At the SCAN+rVV10 level, AuInSn (space group F-43m) shows a ΔH<sub>f</sub> of -0.28 eV atom⁻¹.